r²SCAN gives the Ta-W-Sn compound TaW<sub>2</sub>Sn (Ama2, orthorhombic) a computed band gap of 0.00 eV.